fluorinated monoclinic ZrO2(-111), with 18.0 F per nm², reaction Zr* + 4 F* + 2 CH3OH(g) → Zr vacancy + ZrF2(OCH3)2(g) + 2 HF(g) at a top Zr atom (originally bonded to 6 F; already out on the surface, 6.4 Å from its lattice site), in a rebuilt form of the surface, 1.33 nm² cell by RPBE//r2SCAN+rVV10 (remark: r2SCAN+rVV10 missed its lab check on which materials etch; the surface has many rebuilt forms, and lower ones may exist; the surface is metastable, as it has a lower form) → overall reaction energy per atom removed 1.82 eV
CdF2(111), reaction Cd* + 2 F* + 2 HCl(g) → Cd vacancy + CdCl2(g) + 2 HF(g) at a top Cd atom (originally bonded to 7 F), in-plane supercell area: 1.50 nm2 by RPBE//r2SCAN+rVV10 (remark: r2SCAN+rVV10 missed its lab check on which materials etch) → overall reaction energy per atom removed 0.90 eV
GaF3(01-12) plus one GaF3 unit, reaction Ga* + 3 F* + 3 C2H6(g) → Ga(C2H5)3(g) + 3 HF(g) at the added Ga atom (originally bonded to 6 F), in-plane supercell area: 2.01 nm2 by r2SCAN+rVV10 (remark: this method missed its lab check on which materials etch) → overall reaction energy per atom removed 6.20 eV
bulk solid phase of MnCl2 [R-3m], etch reaction MnCl2(s) + 2 HNMe2(g) → Mn(NMe2)2(g) + 2 HCl(g) by rev-vdW-DF2//r2SCAN+rVV10 (remark: only r2SCAN+rVV10 has a lab check's verdict) → overall reaction energy per atom removed 4.28 eV
bulk solid phase of LaCl3 [P63/m], etch reaction LaCl3(s) + 2 C2H6(g) → LaCl(C2H5)2(g) + 2 HCl(g) by r2SCAN+rVV10 → overall reaction energy per atom removed 8.84 eV
HfF4(100) plus one HfF4 unit, reaction Hf* + 4 F* + 4 HCOOH(g) → Hf(HCOO)4(g) + 4 HF(g) at the added Hf atom (originally bonded to 6 F), in-plane supercell area: 1.52 nm2 by ωB97M-V//r2SCAN+rVV10 (remark: r2SCAN+rVV10 missed its lab check on which materials etch) → overall reaction energy per atom removed 2.65 eV
AlF3/α-AlF3(01-12) with one AlF3 unit added, reaction Al* + 3 F* + CH3COOH(g) → AlF2(CH3COO)(g) + HF(g) at the added Al atom (originally bonded to 5 F), in-plane supercell area: 1.92 nm2 by RPBE//r2SCAN+rVV10 (remark: r2SCAN+rVV10 missed its lab check on which materials etch) → overall reaction energy per atom removed 1.51 eV
CoCl2(10-14), reaction Co* + 2 Cl* + N2H4(g) → Co vacancy + CoCl2(N2H4)(g) at a top Co atom (originally bonded to 5 Cl), in-plane supercell area: 1.49 nm2 by r2SCAN+rVV10 (remark: not checked against measurements) → overall reaction energy per atom removed 1.52 eV
ScF3 (100) facet at its site of sixfold coordination, reaction Sc* + 3 F* + 3 HBr(g) → Sc vacancy + ScBr3(g) + 3 HF(g) at a top Sc atom (originally bonded to 6 F), in-plane supercell area: 1.62 nm2 by HSE06-D3(BJ)//r2SCAN+rVV10 (remark: r2SCAN+rVV10 missed its lab check on which materials etch; includes a rearrangement of the surface; the vacancy's form may be peculiar to r2SCAN+rVV10) → overall reaction energy per atom removed 5.17 eV
a-ZrF4, reaction Zr* + 4 F* + 3 Hhfac(g) → Zr vacancy + ZrF(hfac)3(g) + 3 HF(g) at a top Zr atom (originally bonded to 6 F), in-plane supercell area: 1.39 nm2 by RPBE//r2SCAN+rVV10 (remark: r2SCAN+rVV10 missed its lab check on which materials etch; one site of one small amorphous model) → overall reaction energy per atom removed 2.23 eV
bulk solid phase of Y2O3 [Ia-3], etch reaction 1/2 Y2O3(s) + 3 HCl(g) + DME(g) → YCl3(DME)(g) + 1.5 H2O(g) (DME = 1,2-dimethoxyethane) by rev-vdW-DF2//r2SCAN+rVV10 (remark: only r2SCAN+rVV10 has a lab check's verdict) → overall reaction energy per atom removed -0.79 eV
bulk solid phase of InF3 [R-3c], etch reaction InF3(s) + en(g) → InF3(en)(g) (en = ethylenediamine) by HSE06-D3(BJ)//r2SCAN+rVV10 (remark: only r2SCAN+rVV10 has a lab check's verdict) → overall reaction energy per atom removed 1.19 eV